{"formula": "Li2SiF6", "sg": "P321", "xc": "r²SCAN", "ordinary index of refraction n_o (E ⊥ c)": 1.392, "refractive index n_c (E ∥ c)": 1.384}
{"formula": "Hf2S (dihafnium sulfide)", "sg": "P63/mmc, hexagonal", "xc": "r²SCAN", "root-mean-square displacement of hafnium along the c axis at 298 K [Å]": 0.057, "root mean square atomic displacement (Hf, ⊥ c, 298 K) [Å]": 0.064, "root-mean-square displacement of sulfur along the c axis at 298 K [Å]": 0.066, "root mean square atomic displacement (S, ⊥ c, 298 K) [Å]": 0.066}
{"formula": "åkermanite-type Ba2MnGe2O7", "xc": "r2SCAN+U and HSE06", "max. thickness-shear k² [%]": 0.3, "maximum effective transverse piezoelectric stress constant of a clamped thin film [C/m²]": 0.10, "maximum energy harvesting figure of merit [GPa]": 0.14}
{"formula": "SnP2O6F2", "sg": "P-3, trigonal", "case": "at a temperature of 300 K", "xc": "r2SCAN+rVV10", "Λ_median of heat-carrying phonons [nm]": 36, "median group speed of heat-conducting phonon modes [km/s]": 3.0, "median τ_ph (heat carriers) [ps]": 10}
{"formula": "RuO(PO4)", "sg": "C2/c, monoclinic", "case": "at a temperature of 300 K", "xc": "r²SCAN", "upper cut-off frequency enclosing 50% of the integrated spectral thermal conductivity κ(ω) for 100 nm grains [cm-1]": 105, "upper cut-off frequency enclosing 90% of the integrated spectral thermal conductivity κ(ω) for 100 nm grains [cm-1]": 375}
{"formula": "Ag2HgSiSe2S2", "sg": "C2", "xc": "r²SCAN", "average phonon frequency of the Ag atoms [cm-1]": 68, "average phonon frequency of the Hg atoms [cm-1]": 53, "average phonon frequency of the Si atoms [cm-1]": 360, "average phonon frequency of the Se atoms [cm-1]": 148, "average phonon frequency of the S atoms [cm-1]": 252}
{"formula": "K2AuBi", "sg": "Cmcm, orthorhombic", "xc": "r2SCAN+SOC", "remark": "The undoped crystal's own electrons and holes change the coefficient by 10 μV/K or more up to 10¹⁸ per cm³ at 900 K, and the second set's often at heavier doping and lower temperature too. Those values hang on the gap, and on giving electrons and holes the same relaxation time. r2SCAN usually makes a gap too narrow. HSE06 gives these bands a gap of 1.28 eV", "intrinsic Seebeck coefficient along the a axis at 600 K [μV K⁻¹]": -668, "intrinsic Seebeck coefficient along the a axis at 900 K [μV K⁻¹]": -423, "intrinsic Seebeck coefficient along the b axis at 600 K [μV K⁻¹]": 189, "intrinsic Seebeck coefficient along the b axis at 900 K [μV K⁻¹]": 73, "thermoelectric power of the undoped crystal parallel to the c axis at 600 K [μV K⁻¹]": -576, "thermoelectric power of the undoped crystal parallel to the c axis at 900 K [μV K⁻¹]": -439}
{"formula": "HfCuSi2", "sg": "P4/nmm, tetragonal", "xc": "r²SCAN", "median phonon energy weighted by contribution to the resistivity at 77 K [meV]": 15}
{"formula": "LiSr3As2H", "sg": "Pnma, orthorhombic", "xc": "r²SCAN", "optical dielectric constant": 6.82, "ionic dielectric constant": 9.05, "optical index n": 2.61, "double refraction": 0.036, "optical reflectivity at photon energies below E_g": 0.199, "electronic polarizability α_e [Å³ per formula unit]": 26.8}
{"formula": "SrZrSe3 (strontium zirconium selenide)", "sg": "Pnma, orthorhombic", "case": "at a temperature of 300 K", "xc": "r2SCAN+rVV10", "median speed of the phonons responsible for heat conduction along the easiest heat-flow direction [km/s]": 1.6, "median relaxation time of heat-carrying phonons along the highest-κ direction [ps]": 4.5}
{"formula": "BeZnSi2P4", "sg": "I-4, tetragonal", "xc": "r²SCAN", "remark": "signs depend on the cell's orientation", "piezoelectric modulus d14 [pC/N]": 1.3, "piezoelectric modulus d15 [pC/N]": -0.1, "piezoelectric modulus d31 [pC/N]": 0.1, "piezoelectric modulus d36 [pC/N]": 1.4}
{"formula": "GaRuSbO6", "sg": "P42nm, tetragonal", "case": "at a temperature of 600 K", "xc": "r²SCAN", "frequency ω at which the normalized cumulative κ_L reaches 50% [cm-1]": 99, "frequency ω at which the normalized cumulative κ_L reaches 90% [cm-1]": 231}